Calculated properties

SnGeSi2O8 in C2, +2% biaxial strain in the (010) plane by MACE-MPA-0 (machine-learned potential) -> strain energy per atom 1.965 meV per atom, ⟨σ<sub>∥</sub>⟩ (tension positive) 0.943 GPa
In7Ga in Cmmm, +0.75% uniaxial strain along [100] by PBE (remark: doubtful) -> strain energy per atom 0.309 meV per atom
ordered Ge<sub>0.25</sub>Si<sub>0.75</sub>O<sub>2</sub> in P3, (0001) biaxial strain, ε = +1.2% by rigid-ion Morse (force field) -> strain energy per atom 2.087 meV per atom, ⟨σ<sub>∥</sub>⟩ (tension positive) 1.601 GPa
Sb2S3 in R-3m, -1% biaxial strain in the (0001) plane by r²SCAN0+D4 (remark: doubtful: it includes the strain energy of another functional's geometry) -> strain energy per atom -0.262 meV per atom
rutile NiF2 in P42/mnm, +0.8% biaxial strain in the (001) plane by PET-OMat-S (machine-learned potential) -> strain energy per atom 0.779 meV per atom, ⟨σ<sub>∥</sub>⟩ (tension positive) 1.346 GPa
rock-salt CrN in Fm-3m, -2% uniaxial strain along [111] by SevenNet-0 (machine-learned potential) (remark: not the ground state) -> strain energy per atom -0.913 meV per atom, uniaxial stress (tension positive) 1.533 GPa
MgO<sub>3</sub>Zn<sub>2</sub> in Cmc2<sub>1</sub>, +2% biaxial (010) strain at constant perpendicular cell length by PBE -> strain energy per atom 7.829 meV per atom, ⟨σ<sub>∥</sub>⟩ (tension positive) 5.139 GPa
Zn5S3Se2 in R3m, -1.2% uniaxial strain along [1-100] by Stillinger-Weber (force field) -> strain energy per atom 0.791 meV per atom, uniaxial stress (tension positive) -1.001 GPa